First-principles data

Q: What does HISS give for WV3C4 (Pmm2) (on the lattice of WMo3C4)?
A: The electronic DOS in a window of about ±0.2 eV centered on the Fermi energy is 0.420 states/eV per atom.

Q: What does PBEsol give for Ag3Sb (Pmmn)?
A: The electronic DOS in a window of about ±0.2 eV centered on the Fermi energy is 0.229 states/eV per atom.

Task: estimate the PBEsol result for ScAu4 (I4/m) (+0.8% uniaxial strain along [110]).
Answer: electronic DOS in a window of about ±0.2 eV centered on the Fermi energy 0.274 states/eV per atom, E_strained − E_unstrained 0.390 meV/atom and σ_uniaxial (tensile > 0) 0.938 GPa

Task: estimate the LDA result for CaLaAg2 (Fm-3m).
Answer: electronic DOS in a window of about ±0.2 eV centered on the Fermi energy 0.716 states/eV per atom and average Fermi velocity 4.443 10⁵ m/s